Calculated properties

crystal & system & theory & remark & d(O-H), q = +3 [Å] & harmonic-approximation O-H stretch wavenumber ν̃ at q = +3 [1/cm] & anharmonic ν(O-H), q = +3 [1/cm] & harmonic ω(O-D) at charge state +3 [1/cm] & O-D local vibrational mode (LVM) frequency with anharmonic correction, charge state +3 [1/cm] \\
\hline
O vacancy with added H near the amorphous SiO2/amorphous InGaZnO4 interface & in the amorphous SiO2, 5.6 Å away from interface 1 & DFT-r2SCAN & one site in one model; the passivant doesn't stay bonded at the defect; its depth differs with its charge; this method missed its lab check & 0.994 & 3212 & 2905 & 2339 & 2177 \\